Computed values

PtSSe [#164], neutral Se vacancy, 24-site supercell, all Δμ = 0 relative to the elemental phases by rev-vdW-DF2 -> ΔE_f 1.85 eV
In2AlN2As [#44], (100) slab, 9.2 Å thick film by HSE06 -> calculated minimum direct energy gap 1.480 eV
Ir3Fe3Ni [Cmcm] by PBEsol (remark: not the ground state) -> cell volume per atom 12.3 Å³/atom
RuWO5 [#38], substitutional S on the O site (next to 2 Ru and 1 W), substitution level 1/20 by r2SCAN (remark: doubtful: the cells may differ in a second way, such as a distortion that only some of them made, so their differences needn't come from the stated change) -> DOS within ~0.4 eV of E_F 0.221 states/eV per atom
YNbN2 [#62], (100) slab, 14.0 Å thick film by PBEsol -> work function Φ 3.84 eV
LaRhIn [P31m], neutral La-on-In antisite, 27-atom cell by r2SCAN+SOC -> DOS within ~0.4 eV of E_F 0.690 states/eV per atom
TiPdZnAl [#216] by LDA -> DOS within ~0.4 eV of E_F 0.660 states/eV per atom
Ti8Si2C3N [#8] by PBEsol+DMFT -> largest long-lived d-shell local moment in the paramagnetic state 0.123 μ_B, max. instantaneous d moment 1.579 μ_B, m*/m_band 1.161
MnFe2Al3 [#123], (101) slab, 8.1 Å thick film by PBEsol (remark: doubtful) -> net spin moment 0.74 Bohr magnetons per atom
Fe8Pt [#139] by r2SCAN -> net spin moment 2.45 Bohr magnetons per atom
ScCoPdAl [#216], (110) slab, 8.7 Å thick film by r2SCAN (remark: doubtful: it includes the strain energy of another functional's geometry) -> surface energy 1.69 J m⁻²
IrPt2CuAl8 [#21], neutral Pt vacancy (next to 8 Al and 2 Cu), simulation box of 36 atoms by PBEsol -> DOS within ~0.4 eV of E_F 0.407 states/eV per atom
LaRh2CoB [#10], substitutional Zn on the Co site, substitution level 1/6 by optB88-vdW -> DOS within ~0.4 eV of E_F 0.557 states/eV per atom, spin polarization ratio near the Fermi energy -26.75 %, total magnetization of the cell 1.562 μ_B, maximum spin magnetic moment on a single atom 0.420 μ_B
NbVRu2 [#123], neutral Nb vacancy, 32-site supercell, all Δμ = 0 relative to the elemental phases by PBEsol -> ΔE_f 2.71 eV
Ga3Al2N4P [#8], substitutional Ge on the Ga site (next to 4 N), substitution level 1/9 by SOGGA -> ΔE_sub 1.90 eV
Mg3Y3Hg3Tl2In [#44] by PBEsol -> DOS within ~0.4 eV of E_F 0.327 states/eV per atom, energy of mixing ΔE_mix (reference states: MgYHgTl and MgYHgIn, both in space group F-43m) -0.196 meV/atom